crystal, symmetry, functional, remark, result
Co2TaAl, Fm-3m, r2SCAN, -, density 10.42 g/cm³; energy above competing phases -102 meV/atom; cohesive energy 5.75 eV/atom; states at Fermi level 0.19 per eV per atom
Y2Mn2GaSi, P4mm, r2SCAN, -, net magnetic moment 0.00 μB per atom
Ca4Mn4Si3C, P4mm, r2SCAN, -, density 3.40 g/cm³; cohesive energy 3.91 eV/atom; states at Fermi level 0.044 per eV per atom
KLi2F3, Immm, r2SCAN, the crystal is unstable, oxidation limit against Li 6.00 V; reduction limit against Li 0.55 V
KCaBi, P4/nmm, HSE06, -, theoretical band gap 1.41 eV
LaBr, R-3m, r2SCAN, -, volume 37.7 Å³ per atom
RbFe2F7, I4/mmm, r2SCAN+U, -, formation energy -2.64 eV per atom